First-principles data

[rev-vdW-DF2] Hg4MgSeTe4 [No. 82] (remark: doubtful: it includes the strain energy of another functional's geometry): formation energy per atom = -0.24 eV per atom
[rSCAN] Ta2NbCo9 [P-3m1] (remark: doubtful: it includes the strain energy of another functional's geometry): formation energy per atom = -0.05 eV per atom
[PET-OMAD-S (machine-learned potential)] TaTi2Se6 [C2/m] (remark: doubtful: it includes the strain energy of another functional's geometry): formation energy per atom = -1.04 eV per atom
[r2SCAN+rVV10] Li3AlGa2S6, free-standing 2D crystal: formation energy per atom = -1.05 eV per atom